Computed values

trigonal tantalum niobium sulfide TaNb5S6 (P-31m, #162) (+3% biaxial strain in the (0001) plane) was studied in HISS, where its electronic DOS in a window of about ±0.4 eV centered on the Fermi energy equals 0.469 states/eV per atom and its mean in-plane normal stress in the tension-positive convention equals 9.282 GPa.

orthorhombic intermetallic Ba2MgCa (Imm2, #44) was studied in SOGGA, where its electronic DOS in a window of about ±0.4 eV centered on the Fermi energy equals 1.062 states/eV per atom.